First-principles data

Calculations on Ca2MgNAs (P4/mmm) with hybrid DFT (HSE06) yield a volume of 19.2 Å³ per atom.
With DFT-LDA, we obtain for MAX-phase Mo2GaC a volume of 12.8 Å³ per atom.